DFT results

* reaction Rh(C2H4)2(Cp)* → Rh(C2H4)(Cp)* + C2H4* on Rh(100): optB88-vdW//rev-vdW-DF2 (remark: the same calculation in rev-vdW-DF2 missed its lab check; an adsorbate's ring lies on the surface, and has nearly left its metal; an earlier saddle may be higher) E_TS − E_IS, with the adsorbed reactant as initial state 0.03 eV